r2SCAN meta-GGA predicts that SrAu2SnGe (space group P4/nmm) has an unscreened free-carrier plasma energy ħω_p of 5.38 eV, a minimum principal-axis bare plasma energy ħω_p,min of 5.10 eV, a lowest bulk plasmon energy of 12.42 eV, a negative of the ratio of the real to the imaginary part of the permittivity at 633 nm of 0.18, a solar absorptance of an opaque sample of 39 % and a visible light transmission (VLT) through a 10 nm film of 34 %.

r2SCAN meta-GGA gives tetragonal AsP3Pd4Sr2 (space group #115) an unscreened free-carrier plasma energy ħω_p of 4.09 eV, a minimum principal-axis bare plasma energy ħω_p,min of 2.54 eV, a lowest bulk plasmon energy of 15.07 eV, a negative of the ratio of the real to the imaginary part of the permittivity at 633 nm of 0.85, a solar absorptance of an opaque sample of 39 % and a visible light transmission (VLT) through a 10 nm film of 50 %.

r2SCAN meta-GGA gives KIrIn3 (space group Pm-3m) an unscreened free-carrier plasma energy ħω_p of 2.79 eV, a lowest bulk plasmon energy of 10.61 eV, a solar absorptance of an opaque sample of 60 %, a visible light transmission (VLT) through a 10 nm film of 25 % and an absorptive part ε2 of the interband dielectric function averaged from 800 to 2500 nm of 1.8.

r2SCAN meta-GGA gives ZrV4B2 (space group Cmmm) an unscreened free-carrier plasma energy ħω_p of 4.04 eV, a minimum principal-axis bare plasma energy ħω_p,min of 3.57 eV, a lowest bulk plasmon energy of 20.14 eV, a solar absorptance of an opaque sample of 39 %, a visible light transmission (VLT) through a 10 nm film of 19 % and a width of the hyperbolic region of 0.00 eV.

r2SCAN meta-GGA gives monoclinic Ag6In2Mg3 (space group #12) an unscreened free-carrier plasma energy ħω_p of 6.30 eV, a minimum principal-axis bare plasma energy ħω_p,min of 5.81 eV, a lowest bulk plasmon energy of 9.45 eV, a negative of the ratio of the real to the imaginary part of the permittivity at 633 nm of 0.46, a solar absorptance of an opaque sample of 25 % and a visible light transmission (VLT) through a 10 nm film of 18 %.

r2SCAN meta-GGA predicts that tetragonal Au3Ca2PdZn4 (space group #115) has an unscreened free-carrier plasma energy ħω_p of 4.82 eV, a minimum principal-axis bare plasma energy ħω_p,min of 4.58 eV, a lowest bulk plasmon energy of 8.59 eV, a negative of the ratio of the real to the imaginary part of the permittivity at 633 nm of 1.0, a solar absorptance of an opaque sample of 26 % and a visible light transmission (VLT) through a 10 nm film of 34 %.

r2SCAN meta-GGA predicts that orthorhombic GePdRh (space group #62) has an unscreened free-carrier plasma energy ħω_p of 3.72 eV, a minimum principal-axis bare plasma energy ħω_p,min of 2.63 eV, a lowest bulk plasmon energy of 18.74 eV, a solar absorptance of an opaque sample of 43 %, a visible light transmission (VLT) through a 10 nm film of 23 % and a width of the hyperbolic region of 0.00 eV.

r2SCAN meta-GGA predicts that trigonal In2Ni2Zn (space group #164) has an unscreened free-carrier plasma energy ħω_p of 5.78 eV, a minimum principal-axis bare plasma energy ħω_p,min of 5.32 eV, a lowest bulk plasmon energy of 12.78 eV, a solar absorptance of an opaque sample of 43 %, a visible light transmission (VLT) through a 10 nm film of 27 % and a width of the hyperbolic region of 0.00 eV.